Simulation summary

Task: estimate the r2SCAN+rVV10 result for an O vacancy with 2 H atoms added near the interface between amorphous Al2O3 and monolayer WSe2 (1.7 Å into the a-Al2O3 from interface 1) (remark: one site in one model; not checked against measurements).
Answer: passivation reaction energy (exothermic negative), exchanging atoms with H2 gas molecules, Fermi level at mid-gap of monolayer WSe2 -0.53 eV

Q: What does r2SCAN give for the V_GaH_2 complex near the Al2O3/GaN(0001) interface (Ga-face GaN(0001)/Al2O3, interface no. 1, 0.8 Å on the GaN side) (remark: one site in one model; not checked against measurements)?
A: The passivation reaction energy relative to H2 molecules, with the Fermi level at GaN midgap (negative if exothermic) is -4.93 eV.

Task: estimate the r2SCAN result for near-interfacial V_O defect with one H atom added, a-ZrO2 on a-Al2O3 (0.1 Å into the a-Al2O3 from interface 1) (remark: one site in one model; the defect moves or rebonds away from this site; a lower structure may be missing; the passivant doesn't stay bonded at the defect; includes a wider rearrangement of the stack; not checked against measurements).
Answer: reaction energy of passivation with H2 as the atomic reservoir, E_F at midgap of amorphous ZrO2 (negative if exothermic) -0.17 eV

Task: estimate the HISS result for an O vacancy with added H near the Al2O3/As-terminated In0.5Ga0.5As(001) interface (1.8 Å deep in a-Al2O3 from interface 1 (top As-terminated (001) surface of In0.5Ga0.5As)) (remark: one site in one model; not checked against measurements).
Answer: passivation reaction energy relative to H2 molecules, with the Fermi level at In0.5Ga0.5As midgap (negative if exothermic) -0.58 eV